Simulation summary

When Cu₃Pt₂ (space group P4₂/m) is calculated with hybrid DFT (HSE06), the near-Fermi-level density of states (DOS, window half-width ≈ 0.4 eV) is 0.342 states/eV per atom.
We ran vdW-DF2 on the neutral Ni_Cu defect in CuGe₂Ni₅ (space group Pbam) (32-atom supercell) and found that its near-Fermi-level density of states (DOS, window half-width ≈ 0.4 eV) is 0.487 states/eV per atom.
We ran DFT (r2SCAN) on the Sn_Al defect in Al₂CGa (space group P6₃/mmc) (1/36 substitution) and found that its near-Fermi-level density of states (DOS, window half-width ≈ 0.4 eV) is 0.186 states/eV per atom.
When the Be_Si defect in hexagonal Si₂Y (1/16 substitution) is calculated with v2-sregTM, the near-Fermi-level density of states (DOS, window half-width ≈ 0.4 eV) is 0.502 states/eV per atom.
We ran DFT-PBEsol on Ag2Cu3Al2 (space group R3m) and found that its near-Fermi-level density of states (DOS, window half-width ≈ 0.4 eV) is 0.314 states/eV per atom.
We ran hybrid DFT (HSE06) on the Cu_Cr defect in CrRh₃ (space group Pm3̄m) (1/8 substitution) and found that its near-Fermi-level density of states (DOS, window half-width ≈ 0.4 eV) is 0.725 states/eV per atom, its spin polarisation near the Fermi level is 24.86 %, its total spin moment per cell is 14.48 μB and its maximum local spin moment is 3.419 μB.
When Y substituting for Ca in Sr2CaCu2 (space group P4/mbm) (1 in 6) is calculated with r2SCAN+SOC, the near-Fermi-level density of states (DOS, window half-width ≈ 0.4 eV) is 0.650 states/eV per atom.
When the Se_Sb defect (next to 4 Ga) in ordered Ga₀.₆Al₀.₄P₀.₆Sb₀.₄ (space group R3m) (1/8 substitution) is calculated with MS-PBEl, the near-Fermi-level density of states (DOS, window half-width ≈ 0.4 eV) is 0.160 states/eV per atom.
When ordered Hf₀.₆Ti₀.₄N (space group I4/mmm) is calculated with hybrid DFT (HSE06), the near-Fermi-level density of states (DOS, window half-width ≈ 0.4 eV) is 0.330 states/eV per atom.
We ran hybrid DFT (HSE06) on CCoGd (space group P4₂/mmc) and found that its near-Fermi-level density of states (DOS, window half-width ≈ 0.4 eV) is 0.321 states/eV per atom, its spin polarisation near the Fermi level is -37.22 % and its maximum local spin moment is 6.972 μB.
We ran HSE12s on MgPtRh₂ (space group P4/mmm) and found that its near-Fermi-level density of states (DOS, window half-width ≈ 0.4 eV) is 0.471 states/eV per atom.
When the Sn_Ti defect in Cu3Au-type Pt₃Ti (25% Sn doping) is calculated with MVS, the near-Fermi-level density of states (DOS, window half-width ≈ 0.4 eV) is 0.465 states/eV per atom.
When Au₄GeZn (space group Fddd) is calculated with DFT (r2SCAN), the near-Fermi-level density of states (DOS, window half-width ≈ 0.4 eV) is 0.346 states/eV per atom.
When the Na_Pt defect in Cu3Au-type Cu₃Pt (25% Na doping) is calculated with WC, the near-Fermi-level density of states (DOS, window half-width ≈ 0.4 eV) is 0.356 states/eV per atom.
When Al₈Co₄Sc (space group Immm) is calculated with SOGGA, the near-Fermi-level density of states (DOS, window half-width ≈ 0.4 eV) is 0.713 states/eV per atom.
We ran DFT-PBEsol on In substituting for Si in Fe6CSi2 (space group P-62m) (1 in 6) and found that its near-Fermi-level density of states (DOS, window half-width ≈ 0.4 eV) is 0.791 states/eV per atom, its spin polarisation near the Fermi level is -47.95 %, its total spin moment per cell is 34.25 μB and its maximum local spin moment is 2.171 μB.
We ran rMS-RPBEl on the Pd_Ir defect in rutile IrO₂ (1/8 substitution) and found that its near-Fermi-level density of states (DOS, window half-width ≈ 0.4 eV) is 0.506 states/eV per atom.
When the neutral Biᵢ defect in BiPSc₂ (space group R3m) (28-atom supercell) is calculated with DFT-PBEsol, the near-Fermi-level density of states (DOS, window half-width ≈ 0.4 eV) is 0.504 states/eV per atom.
When Cu₄Zn₃ (space group C2/m) is calculated with SG4, the near-Fermi-level density of states (DOS, window half-width ≈ 0.4 eV) is 0.270 states/eV per atom.
We ran DFT (r2SCAN) on the Cl_S defect (site 3 of 3) in AlLa₃S₇Ti (space group P6₃) (1/14 substitution) and found that its near-Fermi-level density of states (DOS, window half-width ≈ 0.4 eV) is 0.102 states/eV per atom, its spin polarisation near the Fermi level is 42.08 %, its total spin moment per cell is 5 μB and its maximum local spin moment is 1.516 μB.
When a neutral Ti-on-V antisite in TiV4Mo3 (space group P4/mmm) (32-atom cell) is calculated with hybrid DFT (HSE06), the near-Fermi-level density of states (DOS, window half-width ≈ 0.4 eV) is 0.961 states/eV per atom.
We ran hybrid DFT (HSE06) on the Hf_Zr defect (13-fold site) in CoIn₂Zr₆ (space group P6̄2m) (1/18 substitution) and found that its near-Fermi-level density of states (DOS, window half-width ≈ 0.4 eV) is 0.864 states/eV per atom.
When the neutral Au_Mg defect (7-fold site) in Au₂Mg₄Ni (space group R3̄m) (28-atom supercell) is calculated with TASK, the near-Fermi-level density of states (DOS, window half-width ≈ 0.4 eV) is 0.319 states/eV per atom.
We ran HSE06+D3(BJ) on Pt₂Se₄Te₂V (space group C2/m) and found that its near-Fermi-level density of states (DOS, window half-width ≈ 0.4 eV) is 0.217 states/eV per atom, its spin polarisation near the Fermi level is 8.44 % and its maximum local spin moment is 1.879 μB.